Compound; Space group; Case; measured; Functional; Result
Al₃Mn₄Ti₂; P3̄m1, no. 164; NSP calculation; -; r2SCAN; bulk modulus 179 GPa
wurtzite aluminium nitride; -; -; cohesive energy 263.6 kcal/mol; AFQMC on cohesion (with the RPA's size correction); "cohesive energy by AFQMC 5.84 eV per atom; share of the cohesive energy that comes from correlation 34 %"
Ru₃Sr₂O₁₀; P1̄, no. 2; -; -; r2SCAN; formation energy -1.6 eV/atom
Y₂Se₃O₁₀; C2/c, no. 15; -; -; HSE06; calculated band gap 5.7 eV
half-Heusler ScPdSb; F-43m; -; -; r2SCAN; "density 7.11 g/cm³; cohesive energy 4.70 eV/atom"
Ba3PdSb2; Pnma; -; -; r2SCAN; net magnetic moment 0.0 μB/atom
Zn₂CdMgTe₄; I4̄2m, no. 121; -; -; HSE06 with spin-orbit coupling; "excess of the least direct gap over the band gap by HSE06 with spin-orbit coupling 0.00 eV; narrowing of HSE06's band gap by spin-orbit coupling 0.30 eV"
rock-salt ScP; Fm-3m; -; -; r2SCAN; bulk modulus 103 GPa
Ta7Fe6; R-3m; -; -; r2SCAN; calculated band gap 0.0 eV
IrMnO₄; I4₁md, no. 109; -; -; r2SCAN; volume 10 Å³/atom
CuLa₂S₄; P2₁/c, no. 14; -; -; HSE06; calculated band gap 2.5 eV
Cd₂MgTe₃; Cc, no. 9; -; -; DD-RSH-CAM with spin-orbit coupling; calculated band gap 2.4 eV